Computed values

With HISS, we obtain for a substitutional Pd atom in diamond-cubic germanium (M_tot = 1 μ_B at q = +1, M_tot = 0 μ_B at q = 0) (remark: the spin is unsure) a ΔQ (+1/0) of 2.87 amu^½ Å and a maximum atomic displacement between charge states +1 and 0 of 0.11 Å.
With DD-r²SCAN, we obtain for a defect pair of H in an interstitial position and a vacancy on the Ga sublattice in ZB gallium arsenide (M_tot = 1 μ_B at q = -1, M_tot = 0 μ_B at q = -2) a ΔQ (-1/-2) of 2.28 amu^½ Å and a maximum atomic displacement between charge states -1 and -2 of 0.10 Å.
With HISS, we obtain for a substitutional Zn impurity at the Ti site in anatase titanium dioxide [I4₁/amd] (M_tot = 1 μ_B at q = +1, M_tot = 0 μ_B at q = 0) (remark: the same atoms are lower as another defect) a ΔQ (+1/0) of 2.70 amu^½ Å and a maximum atomic displacement between charge states +1 and 0 of 0.23 Å.
Calculations on W on In's site next to interstitial O in InGaZnO4 [P2/m] (with its cations ordered, on the In site with 6 O neighbours at a mean 2.19 Å, net spin 0 μB at charge +3 and 1 μB at charge +2, in a metastable form at charge +3) with DD-r²SCAN (remark: one charge is never the lowest (negative U)) yield a ΔQ (+3/+2) of 5.45 amu^½ Å and a maximum atomic displacement between charge states +3 and +2 of 0.54 Å.
Calculations on a substitutional Bi impurity at the Si site in sinoite (disilicon dinitride oxide) (spin-polarized, total moment 1 μB at charge state -2 and 0 μB at charge state -3, not the lowest-energy structure but a metastable one at charge state -2) with HSE06 (remark: it has rearranged away from the named sites; one charge is never the lowest (negative U); the same atoms are lower as another defect) yield a ΔQ (-2/-3) of 16.64 amu^½ Å and a maximum atomic displacement between charge states -2 and -3 of 1.04 Å.
Calculations on V_O near the Si₂N₂O/Si(001) interface (layer: amorphous Si₂N₂O, distance from interface 1: 4.0 Å, bonded atoms: 2 Si) with HSE06 (remark: one site in one model; one charge is only metastable; this method missed its lab check; includes rebonding) yield a ΔQ (+1/0) of 9.5 amu^½ Å.
With DD-r²SCAN, we obtain for a substitutional Tc impurity at the Cd site in sphalerite-type cadmium telluride (M_tot = 4 μ_B at q = +1, M_tot = 5 μ_B at q = 0) (remark: the spin is unsure) a ΔQ (+1/0) of 6.14 amu^½ Å and a maximum atomic displacement between charge states +1 and 0 of 0.18 Å.
With HSE06+D3(BJ), we obtain for V_O near the a-SiO₂/1L-MoS₂ interface (layer: amorphous SiO₂, distance from interface 1: 7.5 Å, bonded atoms: 2 Si) (remark: one site in one model; a metastable level; includes a wider rearrangement of the stack; not converged with the cell's size; this method missed its lab check; includes rebonding) a ΔQ (+2/+1) of 17.5 amu^½ Å.
Calculations on a substitutional Sb impurity at the Hf site in hafnon (hafnium silicate) (M_tot = 1 μ_B at q = 0, M_tot = 0 μ_B at q = -1) with HSE06 (remark: one charge is never the lowest (negative U)) yield a ΔQ (0/-1) of 1.73 amu^½ Å and a maximum atomic displacement between charge states 0 and -1 of 0.10 Å.
With HISS, we obtain for Mg on Si's site next to Mg on Si's site in 4H-SiC [P63mc] (on the hexagonal site of Si and the quasi-cubic site of Si, net spin 2 μB at charge 0 and 3 μB at charge -1, in a metastable form at charge 0) (remark: may be a broken-symmetry spin state; the spin is unsure) a ΔQ (0/-1) of 0.86 amu^½ Å and a maximum atomic displacement between charge states 0 and -1 of 0.08 Å.
With HSE06, we obtain for V_O near the a-SiO₂/β-Ga₂O₃(010) interface (layer: amorphous SiO₂, distance from interface 1: 4.3 Å, bonded atoms: 2 Si) (remark: one site in one model; a metastable level; a nearby site is lower; a lower state of another sort isn't counted; not converged with the cell's size; this method missed its lab check; includes rebonding) a ΔQ (+2/+1) of 19.0 amu^½ Å.
Calculations on a substitutional vanadium impurity at the Zr site in monoclinic zirconia [P2₁/c] (M_tot = 1 μ_B at q = +2, M_tot = 0 μ_B at q = +1) with r2SCAN (remark: the same atoms are lower as another defect; one charge would lose its carrier to a band) yield a ΔQ (+2/+1) of 2.21 amu^½ Å and a maximum atomic displacement between charge states +2 and +1 of 0.17 Å.
With DD-r²SCAN, we obtain for a defect pair of H in an interstitial position and a substitutional C impurity at the O site in bixbyite indium oxide (M_tot = 1 μ_B at q = +2, M_tot = 0 μ_B at q = +1) (remark: it has rearranged away from the named sites; one charge is never the lowest (negative U)) a ΔQ (+2/+1) of 2.78 amu^½ Å and a maximum atomic displacement between charge states +2 and +1 of 0.20 Å.
With HISS, we obtain for P on O's site in beta-Ga2O3 [C2/m] (on the O site with 3 Ga neighbours at a mean 1.91 Å, net spin 0 μB at charge +1 and 1 μB at charge 0, in a metastable form at charge +1) (remark: one charge is never the lowest (negative U)) a ΔQ (+1/0) of 6.19 amu^½ Å and a maximum atomic displacement between charge states +1 and 0 of 0.96 Å.
Calculations on a substitutional Na impurity at the Al site in wurtzite aluminum nitride [P6₃mc] (spin-polarized, total moment 2 μB at charge state 0 and 1 μB at charge state -1, not the lowest-energy structure but a metastable one at charge state -1) with DD-r²SCAN yield a ΔQ (0/-1) of 1.24 amu^½ Å and a maximum atomic displacement between charge states 0 and -1 of 0.12 Å.
Calculations on a defect pair of a substitutional Lu impurity at the Hf site and a substitutional In impurity at the Hf site in monoclinic hafnium oxide [P2₁/c] (spin-polarized, total moment 1 μB at charge state -1 and 0 μB at charge state -2, not the lowest-energy structure but a metastable one at charge state -1) with HISS (remark: one charge is never the lowest (negative U); the pair isn't bound at some charges) yield a ΔQ (-1/-2) of 3.75 amu^½ Å and a maximum atomic displacement between charge states -1 and -2 of 0.18 Å.
Calculations on a substitutional Ni impurity at the Y site in bixbyite yttrium oxide (Y site with O coordination number 6 and average bond distance 2.28 Å, supercell moment 1 μB for charge +2, 0 μB for charge +1, metastable atomic arrangement for charge +2) with DD-r²SCAN (remark: the same atoms are lower as another defect) yield a ΔQ (+2/+1) of 3.20 amu^½ Å and a maximum atomic displacement between charge states +2 and +1 of 0.18 Å.
Calculations on a defect pair of Li in an interstitial position and a substitutional N impurity at the O site in alpha-quartz silica [P3₂21] (M_tot = 1 μ_B at q = +1, M_tot = 0 μ_B at q = 0) with r2SCAN yield a ΔQ (+1/0) of 1.87 amu^½ Å and a maximum atomic displacement between charge states +1 and 0 of 0.21 Å.
With HSE06, we obtain for Ga on As's site near the interface of Al2O3 on In0.5Ga0.5As(110) (3.1 Å into the In0.5Ga0.5As from interface 1, the upper (110) face of In0.5Ga0.5As against Al2O3, at a site bonded to 2 Ga + 2 In) (remark: one site in one model; one charge is only metastable; this method missed its lab check; includes rebonding) a ΔQ (0/-1) of 17.7 amu^½ Å.
Calculations on a defect pair of H in an interstitial position and a substitutional Sn impurity at the Zn site in wurtzite zinc oxide [P6₃mc] (M_tot = 1 μ_B at q = +2, M_tot = 0 μ_B at q = +1) with HISS (remark: one charge is never the lowest (negative U); the pair isn't bound at some charges) yield a ΔQ (+2/+1) of 2.74 amu^½ Å and a maximum atomic displacement between charge states +2 and +1 of 0.32 Å.
Calculations on B on Ga's site next to Be on Ga's site in wurtzite GaN [P63mc] (net spin 1 μB at charge 0 and 0 μB at charge -1) with HSE06 (remark: the pair isn't bound at some charges) yield a ΔQ (0/-1) of 2.70 amu^½ Å and a maximum atomic displacement between charge states 0 and -1 of 0.47 Å.
Calculations on a substitutional Cr impurity at the Ge site in tetragonal germanium dioxide (M_tot = 2 μ_B at q = 0, M_tot = 3 μ_B at q = -1) with DD-r²SCAN yield a ΔQ (0/-1) of 0.91 amu^½ Å and a maximum atomic displacement between charge states 0 and -1 of 0.07 Å.
Calculations on a defect pair of the Si self-interstitial and a substitutional Au atom in diamond cubic silicon [Fd3̄m] (spin-polarized, total moment 1 μB at charge state 0 and 0 μB at charge state -1, not the lowest-energy structure but a metastable one at charge state 0) with HISS (remark: it has rearranged away from the named sites; one charge is never the lowest (negative U)) yield a ΔQ (0/-1) of 16.62 amu^½ Å and a maximum atomic displacement between charge states 0 and -1 of 1.13 Å.
With DD-r²SCAN, we obtain for a defect pair of a monovacancy and a substitutional Al atom in carbon [Fd3̄m] (M_tot = 1 μ_B at q = 0, M_tot = 2 μ_B at q = -1) a ΔQ (0/-1) of 0.99 amu^½ Å and a maximum atomic displacement between charge states 0 and -1 of 0.17 Å.
With HISS, we obtain for Pt on Al's site in alpha-Al2O3 [R-3c] (net spin 1 μB at charge +2 and 0 μB at charge +1) a ΔQ (+2/+1) of 1.27 amu^½ Å and a maximum atomic displacement between charge states +2 and +1 of 0.16 Å.
Calculations on an O vacancy near the interface of amorphous Al2O3 on β-Ga2O3(-201) (1.1 Å into the β-Ga2O3 from interface 1, at a site bonded to 3 Ga) with HSE06 (remark: one site in one model; not converged with the cell's size; this method missed its lab check; includes rebonding) yield a ΔQ (+2/0) of 15.1 amu^½ Å.
Calculations on C on O's site in hexagonal La2O3 [P-3m1] (net spin 0 μB at charge +4 and 1 μB at charge +3, in a metastable form at charge +4) with HISS (remark: one charge is never the lowest (negative U)) yield a ΔQ (+4/+3) of 3.31 amu^½ Å and a maximum atomic displacement between charge states +4 and +3 of 0.16 Å.
With DD-r²SCAN, we obtain for P on Si's site next to a vacancy of N in β-Si3N4 [P63/m] (on the N site with 3 Si neighbours at a mean 1.74 Å, net spin 0 μB at charge 0 and 1 μB at charge -1) (remark: one charge is never the lowest (negative U)) a ΔQ (0/-1) of 1.73 amu^½ Å and a maximum atomic displacement between charge states 0 and -1 of 0.15 Å.
Calculations on near-interfacial V_O in an amorphous ZrO₂/SiO₂ bilayer, both layers amorphous (layer: amorphous ZrO₂, distance from interface 2: 3.0 Å, bonded atoms: 4 Zr) with HSE06 (remark: one site in one model; the glass itself may hold the carrier; a lower structure may be missing; this method missed its lab check; includes rebonding) yield a ΔQ (+2/0) of 12.9 amu^½ Å.
With HSE06, we obtain for a substitutional B impurity at the Mg site in rock-salt magnesium oxide (M_tot = 0 μ_B at q = +1, M_tot = 1 μ_B at q = 0) a ΔQ (+1/0) of 1.49 amu^½ Å and a maximum atomic displacement between charge states +1 and 0 of 0.22 Å.
Calculations on a substitutional Os impurity at the In site in cubic indium phosphide [F4̄3m] (M_tot = 0 μ_B at q = +1, M_tot = 1 μ_B at q = 0) with DD-r²SCAN yield a ΔQ (+1/0) of 2.36 amu^½ Å and a maximum atomic displacement between charge states +1 and 0 of 0.11 Å.
Calculations on interstitial H near the interface of amorphous La2O3 on amorphous SiO2 (2.4 Å into the amorphous SiO2 from interface 1, bonded to 1 O at charge +1, bonded to 1 Si at charge -1) with HSE06 (remark: one site in one model; includes a wider rearrangement of the stack; not converged with the cell's size; this method missed its lab check; includes rebonding) yield a ΔQ (+1/-1) of 15.2 amu^½ Å.